DFT results

At the r²SCAN+rVV10 level, amorphous Al0.44B0.31Ca0.17Si0.08O1.455 (remark: a learned potential made the glass) shows an average Born dynamical charge of aluminum of 2.69 e, an average Born dynamical charge of boron of 2.12 e, an average Born dynamical charge of calcium of 2.38 e, an average Born dynamical charge of oxygen of -1.71 e and an average Born dynamical charge of silicon of 3.04 e. At the r²SCAN+rVV10 level, amorphous SiZrOxNy (Si:Zr = 78:22, O:N = 79:21) (remark: a learned potential made the glass) shows an average Born dynamical charge of nitrogen of -2.26 e, an average Born dynamical charge of oxygen of -1.92 e, an average Born dynamical charge of silicon of 3.34 e and an average Born dynamical charge of zirconium of 4.48 e. At the r²SCAN+rVV10 level, amorphous La0.89Al0.11O1.5 (remark: a learned potential made the glass) shows an average Born dynamical charge of aluminum of 2.56 e, an average Born dynamical charge of lanthanum of 4.05 e and an average Born dynamical charge of oxygen of -2.58 e. At the r²SCAN+rVV10 level, amorphous Zn59In41 oxide (remark: a learned potential made the glass) shows an average Born dynamical charge of indium of 3.18 e, an average Born dynamical charge of oxygen of -2.11 e and an average Born dynamical charge of zinc of 2.11 e. According to r²SCAN+rVV10, amorphous Hf0.59Ti0.41O2 (remark: a learned potential made the glass) has an average Born dynamical charge of hafnium of 5.22 e, an average Born dynamical charge of oxygen of -2.55 e and an average Born dynamical charge of titanium of 4.89 e. According to r²SCAN+rVV10, amorphous Al0.72Sr0.28O1.36 (remark: a learned potential made the glass) has an average Born dynamical charge of aluminum of 2.58 e, an average Born dynamical charge of oxygen of -1.87 e and an average Born dynamical charge of strontium of 2.43 e. According to r²SCAN+rVV10, amorphous SiYAlBOxNy (Si:Y:Al:B = 43:26:24:7, O:N = 80:20) (remark: a learned potential made the glass) has an average Born dynamical charge of aluminum of 2.73 e, an average Born dynamical charge of boron of 2.11 e, an average Born dynamical charge of nitrogen of -2.25 e, an average Born dynamical charge of oxygen of -1.94 e, an average Born dynamical charge of silicon of 3.19 e and an average Born dynamical charge of yttrium of 3.66 e. At the r²SCAN+rVV10 level, amorphous Hf0.6Zr0.28Al0.12O1.94 (remark: a learned potential made the glass) shows an average Born dynamical charge of aluminum of 3.09 e, an average Born dynamical charge of hafnium of 5.02 e, an average Born dynamical charge of oxygen of -2.48 e and an average Born dynamical charge of zirconium of 5.09 e. At the r²SCAN+rVV10 level, amorphous Zn0.55Ga0.28Zr0.17O1.31 (remark: a learned potential made the glass) shows an average Born dynamical charge of gallium of 2.93 e, an average Born dynamical charge of oxygen of -2.16 e, an average Born dynamical charge of zinc of 2.15 e and an average Born dynamical charge of zirconium of 4.89 e. At the r²SCAN+rVV10 level, amorphous Ti0.45Ta0.38Ba0.17O2.02 (remark: a learned potential made the glass) shows an average Born dynamical charge of barium of 2.92 e, an average Born dynamical charge of oxygen of -2.47 e, an average Born dynamical charge of tantalum of 5.91 e and an average Born dynamical charge of titanium of 4.98 e. At the r²SCAN+rVV10 level, amorphous Zn0.71Ga0.15In0.14O1.15 (remark: a learned potential made the glass) shows an average Born dynamical charge of gallium of 2.82 e, an average Born dynamical charge of indium of 3.13 e, an average Born dynamical charge of oxygen of -2.05 e and an average Born dynamical charge of zinc of 2.09 e. According to r²SCAN+rVV10, amorphous As13S31Se56 (remark: a learned potential made the glass) has an average Born dynamical charge of arsenic of 1.64 e, an average Born dynamical charge of sulfur of -0.44 e and an average Born dynamical charge of selenium of -0.14 e. At the r²SCAN+rVV10 level, amorphous Ge17Sb34Se49 (remark: a learned potential made the glass) shows an average Born dynamical charge of germanium of 2.10 e, an average Born dynamical charge of antimony of 2.06 e and an average Born dynamical charge of selenium of -2.21 e. According to r²SCAN+rVV10, amorphous Hf70Y30 oxynitride with 40% N (remark: a learned potential made the glass) has an average Born dynamical charge of hafnium of 4.64 e, an average Born dynamical charge of nitrogen of -3.19 e, an average Born dynamical charge of oxygen of -2.65 e and an average Born dynamical charge of yttrium of 3.90 e. According to r²SCAN+rVV10, amorphous Ge27S21Se26Te26 (remark: a learned potential made the glass) has an average Born dynamical charge of germanium of 2.48 e, an average Born dynamical charge of sulfur of -1.59 e, an average Born dynamical charge of selenium of -1.23 e and an average Born dynamical charge of tellurium of -0.08 e. According to r²SCAN+rVV10, amorphous HfZrMgSrOxNy (Hf:Zr:Mg:Sr = 46:34:12:8, O:N = 94:6) (remark: a learned potential made the glass) has an average Born dynamical charge of hafnium of 4.93 e, an average Born dynamical charge of magnesium of 2.16 e, an average Born dynamical charge of nitrogen of -3.16 e, an average Born dynamical charge of oxygen of -2.50 e, an average Born dynamical charge of strontium of 2.66 e and an average Born dynamical charge of zirconium of 4.97 e. At the r²SCAN+rVV10 level, amorphous Nb0.93Si0.07O2.465 (remark: a learned potential made the glass) shows an average Born dynamical charge of niobium of 6.23 e, an average Born dynamical charge of oxygen of -2.47 e and an average Born dynamical charge of silicon of 4.36 e. At the r²SCAN+rVV10 level, amorphous Si85B15 oxynitride with 85% N (remark: a learned potential made the glass) shows an average Born dynamical charge of boron of 2.12 e, an average Born dynamical charge of nitrogen of -2.37 e, an average Born dynamical charge of oxygen of -2.01 e and an average Born dynamical charge of silicon of 3.30 e. At the r²SCAN+rVV10 level, amorphous As7S69Se24 (remark: a learned potential made the glass) shows an average Born dynamical charge of arsenic of 1.51 e, an average Born dynamical charge of sulfur of -0.18 e and an average Born dynamical charge of selenium of 0.07 e. At the r²SCAN+rVV10 level, amorphous Ge22S65Se13 (remark: a learned potential made the glass) shows an average Born dynamical charge of germanium of 2.42 e, an average Born dynamical charge of sulfur of -0.74 e and an average Born dynamical charge of selenium of -0.37 e. According to r²SCAN+rVV10, amorphous Ga0.59Sn0.41O1.705 (remark: a learned potential made the glass) has an average Born dynamical charge of gallium of 3.06 e, an average Born dynamical charge of oxygen of -2.03 e and an average Born dynamical charge of tin of 4.06 e. According to r²SCAN+rVV10, amorphous Zn0.73Hf0.19In0.08O1.23 (remark: a learned potential made the glass) has an average Born dynamical charge of hafnium of 4.83 e, an average Born dynamical charge of indium of 3.21 e, an average Born dynamical charge of oxygen of -2.21 e and an average Born dynamical charge of zinc of 2.11 e. At the r²SCAN+rVV10 level, amorphous Si–H (57 at.% Si and 43 at.% H, 1.769 g/cc) (remark: a learned potential made the glass) shows an average Born dynamical charge of hydrogen of -0.53 e and an average Born dynamical charge of silicon of 0.40 e. At the r²SCAN+rVV10 level, amorphous Ta0.55Al0.45O2.05 (remark: a learned potential made the glass) shows an average Born dynamical charge of aluminum of 3.17 e, an average Born dynamical charge of oxygen of -2.19 e and an average Born dynamical charge of tantalum of 5.58 e.